At the r2SCAN level, Y2Pd3Au2 in C2/m, No. 12 shows a field gradient Vzz (Y) of 1.99 ×10²¹ V/m² and a field gradient's asymmetry (Y) of 0.53.
According to r2SCAN, Sn5As4S in I4/mmm, No. 139 has a reflectance (450 nm) of 71 %, a reflectance (550 nm) of 71 %, a reflectance (633 nm) of 66 % and a reflectance (650 nm) of 64 %.
At the r2SCAN+rVV10 shifted to the HSE06 gap level, CaPbSn2S4 in P2/m, No. 10 shows a refractive index at 589 nm (along b) of 4.10, a refractive index at 589 nm (at 49° from a) of 4.19 and a refractive index at 589 nm (at 30° from c) of 4.23.
At the r2SCAN level, Y2Ir3Al5 in Cmc21, No. 36 shows a mean Bader charge (Y) of 1.68 e, a mean Bader charge (Ir) of -3.78 e and a mean Bader charge (Al) of 1.59 e.
At the r2SCAN+rVV10 level, C8H11FeO5 in P21/m, No. 11 shows an energy above hull of 104 meV/atom, a cohesive energy of 4.83 eV/atom and a density of 1.87 g/cm³.
At the r2SCAN level, LaYAu in P4/nmm, No. 129 shows a nearest neighbours (La–Au) of 2.91 Å and a nearest neighbours (Y–Au) of 2.94 Å.
At the r2SCAN+rVV10 level, Mg(ClO4)2·2H2O in C2/m, No. 12 shows a mean Bader charge (Mg) of 1.79 e, a mean Bader charge (H) of 0.64 e, a mean Bader charge (Cl) of 3.41 e and a mean Bader charge (O) of -1.12 e.
At the r2SCAN level, AgIn6Ga2 in C2/m, No. 12 shows an electrons per atom (filled shells, Ga 4s) of 1.3, a band centre from the Fermi level (filled shells, Ga 4s) of -5.69 eV, an electrons per atom (filled shells, Ga 4p) of 2.1 and a band centre from the Fermi level (filled shells, Ga 4p) of -3.60 eV.
According to r2SCAN, Mg3AlB8 in P6/mmm, No. 191 has a volume of 9 Å³/atom.
At the r2SCAN shifted to the HSE06 gap level, PbZrF6 in Fm-3m, No. 225 shows an onset of direct absorption at 10 per μm of 7.33 eV, a direct absorption at 589 nm of 0.00 per μm and an efficiency of an ideal solar cell 0.5 μm thick by direct absorption of 0.0 %.
At the r2SCAN level, VCuAu2 in P4/mmm, No. 123 shows a field gradient Vzz (V) of -0.71 ×10²¹ V/m², a field gradient's asymmetry (V) of 0.00, a quadrupole coupling size (V) of 0.888 MHz, a highest NQR line (V) of 0.190 MHz, a field gradient Vzz (Cu) of 1.20 ×10²¹ V/m² and a field gradient's asymmetry (Cu) of 0.00.
At the r2SCAN+rVV10 level, Mg2CdTe3 in Cc, No. 9 shows a hole mass (at 13° from the normal to the ab plane) of 0.72 m_e, a hole mass (at 13° from a) of 0.87 m_e and a hole mass (along b) of 0.95 m_e.
At the r2SCAN level, CaLaZn2Ga2 in P-3m1, No. 164 shows a mean Bader basin volume (Ca) of 14.2 Å³, a mean Bader basin volume (La) of 23.7 Å³, a mean Bader basin volume (Zn) of 21.8 Å³ and a mean Bader basin volume (Ga) of 26.1 Å³.
According to r2SCAN, Pd2HfIn in P4/mmm has a mean Bader basin volume (Pd) of 20.2 Å³, a mean Bader basin volume (Hf) of 13.0 Å³ and a mean Bader basin volume (In) of 18.9 Å³.
According to r2SCAN, Mn2Fe4Ga2C in P4/mmm, No. 123 has a states at the Fermi level of 0.50 per eV per atom.
At the r2SCAN level, Sr2HfGeO6 in P4/mmm, No. 123 shows a mean Bader charge (Sr) of 1.63 e, a mean Bader charge (Hf) of 2.69 e, a mean Bader charge (Ge) of 2.50 e and a mean Bader charge (O) of -1.41 e.
According to r2SCAN, Th2S3 in Pnma, No. 62 has a nearest neighbours (Th–S) of 2.86 Å.
At the r2SCAN level, pentlandite-type Co8RuS8 shows a largest spin moment within a sphere of 0.63 μB and a best other order less best altermagnet of -7.4 meV per magnetic atom.
According to HSE06, K3Ag3Ta2Se8 in C2/c, No. 15 has a calculated band gap of 2.7 eV.
According to r2SCAN, Sb-121 Moessbauer spectrometry of Pd2RhSb in F-43m, No. 216 has an isomer shift against InSb (Sb) of 2.26 mm/s and a quadrupole coupling (Sb) of 0.00 mm/s.
At the r2SCAN level, Ca2Rh2Zn in Immm, No. 71 shows an electrons per atom (filled shells, Rh 4d) of 8.9, a band centre from the Fermi level (filled shells, Rh 4d) of -1.78 eV, an electrons per atom (filled shells, Zn 3d) of 10 and a band centre from the Fermi level (filled shells, Zn 3d) of -6.91 eV.
According to r2SCAN, ThNi2Ge2 in I4/mmm has a unscreened plasma energy of free electrons of 4.81 eV, a least unscreened plasma energy over polarisations of 4.24 eV, a lowest plasmon of 16.00 eV, a sunlight absorbed by an opaque piece of 49 %, a daylight through a 10 nm film of 30 % and a width of hyperbolic range of 0.00 eV.
At the r2SCAN level, CrMn4Ga in C2/m, No. 12 shows a nearest neighbours (Mn–Mn) of 2.61 Å, a nearest neighbours (Cr–Mn) of 2.65 Å and a nearest neighbours (Mn–Ga) of 2.69 Å.
According to r2SCAN, SmNi9In2 in P4/mbm, No. 127 has a mean Bader charge (Sm) of 1.57 e, a mean Bader charge (Ni) of -0.26 e and a mean Bader charge (In) of 0.40 e.
At the r2SCAN+rVV10 level, RbMgInBr4 in P21/m shows a formation energy of -1.5 eV/atom.
At the r2SCAN level, La21Mn8C12Bi7 in Fm-3m, No. 225 (remark: metallic, and in good metals electrons carry most of the heat) shows a bulk over shear modulus of 1.40, a longitudinal sound speed of 3.91 km/s, a transverse sound speed of 2.36 km/s, a mean sound speed of 2.61 km/s, a Debye temperature of 268 K and a minimum lattice thermal conductivity of 0.57 W/(m K).
According to r2SCAN+rVV10 shifted to the HSE06 gap, Sn4SI6 in C2/m, No. 12 has a calculated onset above band gap of 0.68 eV, an onset of direct absorption at 10 per μm of 2.74 eV, a direct absorption at 589 nm of 0.085 per μm and an efficiency of an ideal solar cell 0.5 μm thick by direct absorption of 11.0 %.
At the r2SCAN+rVV10 shifted to the HSE06 gap level, CsVPS5 in P-1, No. 2 shows a refractive index at 589 nm (at 20° from a) of 2.31, a refractive index at 589 nm (at 38° from b) of 2.33 and a refractive index at 589 nm (at 47° from c) of 2.46.
At the r2SCAN+SOC level, Rb3Gd(BO3)2 in P-3m1, No. 164 shows a spin magnetisation of 0.42 T.
At the r2SCAN+U+rVV10 level, FeIrCl6 in P-31c, No. 163 shows a calculated band gap of 1.2 eV.
At the r2SCAN+U level, SrMg14NiO16 in P4/mmm shows a distance to the next valence band of its spin of 0.69 eV.
At the r2SCAN+rVV10 level, C24H28LiN8S4Sm in I-4, No. 82 shows a mean electron effective mass of 5.50 m_e.